Simulation summary

With r²SCAN, we obtain for substitutional Mo on Ni sites at the Σ11 (113)[1-10] symmetric tilt grain boundary of fluorite-type NiSi2 (one segregated atom for every 0.72 nm² of boundary) (remark: not checked against measurements; the cut leaves faces that lie above the crystal's plain ones) a Rice-Wang change in the work of separation per solute atom (negative if embrittling) (solute left where the cleavage finds it) of 0.93 eV, a change in the work of separation per area (solute left where the cleavage finds it) of 0.21 J/m² and a free-surface segregation energy from a substitutional site in bulk NiSi2 (negative if bound) (solute left where the cleavage finds it) of 0.22 eV.
With r²SCAN, we obtain for substitutional phosphorus on the silicon site in sinoite (Si2N2O) (spin magnetic moments of 1 and 0 μB in charge states -2 and -3, respectively, metastable in charge state -2) (remark: it has rearranged away from the named sites; one charge is never the lowest (negative U); such barriers missed their lab check, and real ones can be far lower) a classical capture barrier from the configuration-coordinate curves (electron capture at charge -2) of 0.05 eV and a Marcus capture barrier (electron capture at charge -2) of 0.05 eV.
Calculations on the aqueous-phase oxidation of GeH2(SiH3)-SiH3 (a model cluster for SiGe) with Br2 at the Ge-Si bond (etchant conc. 1 M, single-step oxidation, 3 added explicit H₂O) with ωB97M-V/SMD//B3LYP-D4 (remark: this method missed its lab check; the change with temperature is unreliable; ωB97M-V's barriers for Ge and SiGe are far above those from measured etch rates) yield a Gibbs energy barrier at 80 °C (largest rise from the reactants or any minimum reached first) of 119.3 kJ/mol and a log10 of the Eyring rate per bond in s⁻¹ (80 °C, 1 mol/L of etchant) of -4.8.
With a mean-field microkinetic model on r2SCAN+rVV10//rev-vdW-DF2 (worse than guessing on published processes), we obtain for Rh thermal ALD process [RhCl(PF3)2]2/CH3OH on Rh(100) (doses: 10 Pa for 2 s then 100 Pa for 10 s, with 5 s purges) (remark: this model missed its lab check; self-limited growth) a net Rh growth per cycle (300 °C) of 8.2 atoms/nm².
Calculations on an O atom (bonded to 1 In and 2 Ga; 2.89 Å from the defect) at an O vacancy (charge +2; the missing O was bonded to 1 In and 2 Ga; nearest metals Ga at 1.9 Å, Ga at 2.1 Å, In at 2.4 Å, In at 3.4 Å and In at 3.6 Å) in indium gallium oxide (amorphous, 1 In per 1 Ga) with LAK on r2SCAN geometries (remark: such values missed their lab check; a learned potential made the glass) yield a quadrupole coupling C_Q of ¹⁷O of 4.77 MHz.
Calculations on Zr segregant at the coincidence interface between Rh(111) and β-Si3N4(0001) (solute coverage 1 atom per 1.56 nm², 25:3 coincidence cell, 30° rotation, Si3N4 strained 2% and 2%) with RPBE (remark: the same calculation in r2SCAN missed its lab check; an idealized interface, with no sites tried inside the Si3N4; the fracture surfaces are metastable) yield a Rice-Wang change in the work of separation per solute atom (negative if embrittling) (solute on the Rh fracture surface) of 0.54 eV.
Calculations on an Al vacancy near the interface of Si3N4 on the polar faces of Al0.25Ga0.75N (5.8 Å into the Al0.25Ga0.75N from interface 1, the metal face, (0001), of Al0.25Ga0.75N against Si3N4, at a site bonded to 4 N, Fermi level at the VBM of Al0.25Ga0.75N, against fcc Al) with HSE06 (remark: one site in one model; the defect moves or rebonds away from this site; a hybrid's energy for a metal is a doubtful reference; not checked against measurements) yield a formation energy (charge +4) of 6.70 eV, a formation energy (charge +3) of 6.80 eV and a formation energy (charge +2) of 8.07 eV.
With r2SCAN ΔSCF on r2SCAN+rVV10 geometries, we obtain for an O atom (in C10H24N3O3W; bonded to 2 O) of the adsorbed product of the step O-W(NtBu)2(NMe2)* + O3 → O-W(NtBu)2(NMeCH2-OOOH)* (earlier: W(NtBu)2(NMe2)2 binds at O-H and loses NMe2 as HNMe2) on α-cristobalite SiO2(101) slab with single (Q3) silanols at a coverage of 4.9 nm⁻² (adsorbed at an areal density of 0.61/nm²) (remark: its lab check passed, but had no case like this; the product may have lower forms) an initial-state part of the O 1s shift (relative to the substrate's own line) of 3.38 eV.
Calculations on one Si atom on free-standing graphene with a trivacancy (at the TS for diffusion through the layer) with r2SCAN+rVV10 (remark: bonds of the sheet break open; the top is no saddle, but the path's highest minimum) yield a net spin moment of 0.00 μB.
With r2SCAN+rVV10//rev-vdW-DF2, we obtain for the reaction WH2Cp2(g) + 5 N2H4(g) → W(s) + 10 HCN(g) + 11 H2(g) (remark: this method missed its lab check, putting depositions too far uphill) an electronic reaction energy of 12.00 eV, a reaction free energy with each gas at 1 bar (200 °C) of -1.06 eV, a reaction free energy with each gas at 1 bar (300 °C) of -3.18 eV and a reaction free energy with each gas at 1 bar (400 °C) of -5.34 eV.
With r2SCAN+rVV10, we obtain for the reaction Zr-O + H2S → Zr-SH + H-O of one molecule with one Zr-O bond in non-crystalline ZrO2 (bare glass before the molecule comes, one 1.96 Å Zr–O bond chosen for a low-energy product, attacked Zr bonded to 6 O, leaving O bonded to 2 Zr at 146° to the reacting bond) (remark: a learned potential made the glass) a Bader charge of the attacked Zr of 2.64 e and a Bader charge of the leaving O of -1.28 e.
With PBEsol ΔSCF on r2SCAN+rVV10 geometries, we obtain for an N atom (bonded to 2 C and Ta) of intact adsorbed Ta(NtBu)(NEt2)3 on bare Si(100), with buckled dimers (p(2×2)) (coverage 0.42 per nm²) (remark: its lab check passed, but had no case like this; at best metastable, as a reacted form is lower) a core-level N 1s binding energy (from the vacuum level of the adsorbate-free surface, calibrated to one measured line) of 403.49 eV.